* proton dissociation step [Ga(C₃H₄N₂)₂(H₂O)₄]^3+ <=> [Ga(C₃H₄N₂)₂(OH)(H₂O)₃]^2+ + H^+ in water, ligand, in any protonation state: imidazole: r²SCAN-D4/SMD//B3LYP-D4 with no outer waters and a literature proton hydration energy (remark: the same calculation in ωB97M-V/SMD missed its lab check; the method's mean absolute error on like measurements is 4.0 log units) dissociation constant (pKa, 25 °C) -2.3
* loss of H⁺ from [Pd(C₂H₃O₂)(H₂O)₃]⁺ to give [Pd(C₂H₃O₂)(OH)(H₂O)₂] in water, ligand, in any protonation state: acetate: DLPNO-CCSD(T)/CBS//B3LYP-D4 plus ωB97M-V/SMD solvation with no outer waters and a literature proton hydration energy (remark: the same calculation in ωB97M-V/SMD missed its lab check; the method's mean absolute error on like measurements is 4.4 log units) dissociation constant (pKa, 25 °C) 2.7
* acid dissociation [La(C₂H₄NO₂)(H₂O)₈]²⁺ ⇌ [La(C₂H₄NO₂)(OH)(H₂O)₆]⁺ + H₂O + H⁺ in water, ligand, in any protonation state: glycinate: ωB97M-V/SMD//B3LYP-D4 with 12 explicit outer waters (remark: this method missed its lab check; the method's mean absolute error on like measurements is 1.6 log units) dissociation constant (pKa, 25 °C) 11.3, Δ_rG° at 25 °C 64.6 kJ mol⁻¹
* reaction [Ge(C₂H₃O₂)(C₂H₄O₂)(OH)₃](aq) ⇌ [Ge(C₂H₃O₂)₂(OH)₃]⁻(aq) + H⁺(aq), ligand, in any protonation state: acetate: ωB97M-V/SMD//B3LYP-D4 with 12 explicit outer waters plus a DLPNO-CCSD(T) correction found without them (remark: the same calculation in ωB97M-V/SMD missed its lab check; the method's mean absolute error on like measurements is 1.9 log units) dissociation constant (pKa, 25 °C) 0.6
* the aqueous equilibrium [Ag(C2H8N2)(H2O)2]⁺ ⇌ [Ag(C2H8N2)(OH)] + H2O + H⁺, ligand, in any protonation state: ethylenediamine: r²SCAN-D4/SMD//B3LYP-D4 with no outer waters and a literature proton hydration energy (remark: the same calculation in ωB97M-V/SMD missed its lab check; the method's mean absolute error on like measurements is 4.0 log units) dissociation constant (pKa, 25 °C) 11.1
* the aqueous equilibrium [B(C2O4)(OH)(H2O)] ⇌ [B(C2O4)(OH)2]⁻ + H⁺, ligand, in any protonation state: oxalate: PBE0-D3(BJ)/SMD//B3LYP-D4 with 12 explicit outer waters (remark: the same calculation in ωB97M-V/SMD missed its lab check; the method's mean absolute error on like measurements is 2.2 log units; a species often fell apart among outer waters) dissociation constant (pKa, 25 °C) 2.2
* reaction [Au(C₂H₄NO₂)(H₂O)](aq) ⇌ [Au(C₂H₄NO₂)(OH)]⁻(aq) + H⁺(aq), ligand, in any protonation state: glycinate: ωB97M-V/SMD//B3LYP-D4 with 12 explicit outer waters (remark: this method missed its lab check; the method's mean absolute error on like measurements is 1.6 log units) dissociation constant (pKa, 25 °C) 5.3, Δ_rG° at 25 °C 30.4 kJ mol⁻¹
* ionization of [Ce(C₂O₄)(H₂O)₆]²⁺ in water to H⁺ and the conjugate base [Ce(C₂O₄)(OH)(H₂O)₅]⁺, ligand, in any protonation state: oxalate: PBE0-D3(BJ)/SMD//B3LYP-D4 with 12 explicit outer waters (remark: the same calculation in ωB97M-V/SMD missed its lab check; the method's mean absolute error on like measurements is 2.2 log units) dissociation constant (pKa, 25 °C) 5.2
* reaction [Ru(C₂O₄)₂(H₂O)₂]⁻(aq) ⇌ [Ru(C₂O₄)₂(OH)(H₂O)]²⁻(aq) + H⁺(aq), ligand, in any protonation state: oxalate: ωB97M-V/C-PCM//B3LYP-D4 with no outer waters and a literature proton hydration energy (remark: the same calculation in ωB97M-V/SMD missed its lab check) dissociation constant (pKa, 25 °C) 3.2
* H⁺ release from aqueous [Bi(C₆H₆O₇)(H₂O)₅]⁺ with elimination of H₂O to form dissolved [Bi(C₆H₅O₇)(H₂O)₄], ligand, in any protonation state: citrate: PBE0-D3(BJ)/SMD//B3LYP-D4 with no outer waters and a literature proton hydration energy (remark: the same calculation in ωB97M-V/SMD missed its lab check; the method's mean absolute error on like measurements is 4.1 log units) dissociation constant (pKa, 25 °C) -2.4
* the aqueous equilibrium [La(NH2OH)(H2O)7]³⁺ ⇌ [La(NH2OH)(OH)(H2O)6]²⁺ + H⁺, ligand, in any protonation state: hydroxylamine: r²SCAN-D4/SMD//B3LYP-D4 with no outer waters and a literature proton hydration energy (remark: the same calculation in ωB97M-V/SMD missed its lab check; the method's mean absolute error on like measurements is 4.0 log units) dissociation constant (pKa, 25 °C) 8.1
* the aqueous equilibrium [Au(C2H4O2)(OH)(H2O)2]²⁺ ⇌ [Au(C2H3O2)(OH)(H2O)2]⁺ + H⁺, ligand, in any protonation state: acetate: LC-ωPBE-D3(BJ)/SMD//B3LYP-D4 with no outer waters and a literature proton hydration energy (remark: the same calculation in ωB97M-V/SMD missed its lab check; the method's mean absolute error on like measurements is 4.1 log units) dissociation constant (pKa, 25 °C) -9.0